crystal  system  theory  remark  ⁷¹Ga quadrupole coupling constant (C_Q) [MHz]
a-InGaO (In:Ga = 1:5)  Ga atom (bonded to 4 O; 3.25 Å from the defect) at interstitial H (charge -1; as H on metal; nearest metals Ga at 1.5 Å, Ga at 3.0 Å, Ga at 3.0 Å, Ga at 3.2 Å and Ga at 3.3 Å)  HSE06 on r2SCAN geometries  such values missed their lab check; a learned potential made the glass; usually not the lowest form at this charge  13.3